First-principles data

amorphous InGaZnO4 (cooled at 3 K/ps), O atom (bonded to 2 In and 1 Ga; to 2 In, 1 Ga and 1 Zn without the defect; 2.75 Å from the defect) at interstitial H (charge -1; as H on metal; nearest metals Zn at 1.6 Å, Zn at 1.8 Å, Ga at 2.8 Å, Ga at 3.0 Å and In at 3.1 Å); DFT (r2SCAN) (remark: not checked against measurements; a learned potential made the glass; usually not the lowest form at this charge; without the cell's charged background, about 0.2 eV higher per unit of positive charge; with the core hole its sign may differ); O 1s binding energy shift in the initial-state approximation, relative to the O mean in the pristine film: -0.14 eV; initial-state O 1s core-level binding energy shift relative to the same atom in the defect-free structure: -0.06 eV